First-principles data

[RPBE//r²SCAN+rVV10] initially bare CoSi2(111), ending in a Si-Co-Si trilayer, after adsorbing 12.8 F per nm², removal of one surface atom as SiF4(g), 1.10 nm² slab cell (remark: not checked against measurements; a rebuilt layer, which a real surface needn't reach; an upper bound): energy of removal at the most favourable site found, using surface ligands where any are needed = -0.61 eV
[HSE06 (partly with r²SCAN force constants) + T-matrix and Boltzmann transport] 3C-SiC, Sc substituting for C, q = +3, Sc relaxed off-site to a vacancy–interstitial-like geometry, no electron–phonon scattering, defect density 1e20 cm⁻³ (remark: the same calculation in r2SCAN missed its lab check on dopants that give free carriers; the defect's scattering is probably a little low; from a small supercell, whose images affect the defect strongly; rough, as an atom is too loosely held to be harmonic): mean phonon relaxation rate due to defect scattering at 2 THz = 2.4 ns⁻¹, mean phonon relaxation rate due to defect scattering at 3 THz = 5.2 ns⁻¹, mean phonon relaxation rate due to defect scattering at 4 THz = 68 ns⁻¹, mean phonon relaxation rate due to defect scattering at 6 THz = 150 ns⁻¹, mean phonon relaxation rate due to defect scattering at 8 THz = 220 ns⁻¹, mean phonon relaxation rate due to defect scattering at 12 THz = 170 ns⁻¹